| formula | space group | system | theory | remark | result |
|---|---|---|---|---|---|
| Sn2SSeTe2 | #5 | - | DFT-PBEsol | - | atomic volume 31.2 Å^3/atom |
| TeSe$_3$O | P1, #1 | +2% equibiaxial strain in (010) | DFT-r2SCAN | without LO-TO splitting | highest optical phonon frequency at Γ 699 1/cm |
| K | Im$\bar{3}$m, #229 | +1% equibiaxial strain in (001) | DFT (LDA) | - | in-plane ρλ product 19.25 10⁻¹⁶ Ω m²; c-axis resistivity–mean free path product 19.23 10⁻¹⁶ Ω m²; energy relative to the unstrained structure 0.348 meV atom⁻¹; mean in-plane stress σ$_∥$ (positive = tensile) 0.103 GPa |
| Ca4Cd4Si3Ge | I4mm | - | DFT-PBEsol | - | aggregate shear-wave velocity V$_S$ 2.737 km/s; Debye temperature from elastic wave velocities 319.7 K |
| GaZn$_2$Nb | P4/mmm, #123 | -2.25% strain applied along the [100] axis | DFT-PBEsol | - | D(E) averaged from about 0.2 eV below to about 0.2 eV above E$_F$ 0.213 states/eV per atom; mean carrier speed at the Fermi energy 7.453 10⁵ m/s; energy relative to the unstrained structure 4.785 meV atom⁻¹; uniaxial normal stress (compression negative) -4.525 GPa |
| WNi4 | I4/m | +2.4% uniaxial strain along [110] | PET-OMAD-S (machine-learned potential) | - | energy relative to the unstrained structure 4.304 meV atom⁻¹; uniaxial normal stress (compression negative) 5.061 GPa |
| MnMgP | P4/nmm, #129 | - | DFT-r2SCAN | - | lowest Γ-point phonon frequency excluding acoustic modes (imaginary reported as negative) 192.1 1/cm |
| ReNbTa$_2$ | Fm$\bar{3}$m, #225 | - | DFT-HSE06 | doubtful: it includes the strain energy of another functional's geometry | enthalpy of formation -0.32 eV atom⁻¹ |